r2SCAN ΔSCF on HSE06 geometries predicts that a Si atom (bonded to 3 O at 1.60 to 1.64 Å and 1 Si at 2.42 Å; 1.2 Å from the defect's centre; 1.8 Å into the amorphous SiO2 from the interface) at an O vacancy (charge 0; 0.6 Å into the amorphous SiO2 from the interface) in a stack of SiO2/Si(110) interface (remark: atoms' shifts narrowly missed their lab check; one small model of the interface; the frozen core made Si's shifts 12% too large in test molecules; includes this model's interface dipole) has a Si 2p binding energy shift with respect to the average in the interior of defect-free silicon of 2.68 eV.
r2SCAN ΔSCF gives the As_Si–Zn_Si pair in Si (charge -1, atom: Si with 1 Zn at 2.34 Å and 3 Si at 2.34 Å, 2.3 Å from the defect) (remark: such values missed their lab check; one k-point can split like atoms by about 0.3 eV; the frozen core may make Si's shifts 10 to 20% too large) a change in silicon 2p binding energy from its perfect-crystal value of -1.01 eV, a Si 2p initial-state CLS vs. defect-free bulk of -1.00 eV and a core-hole screening component of the silicon 2p XPS chemical shift vs. the defect-free crystal of -0.01 eV.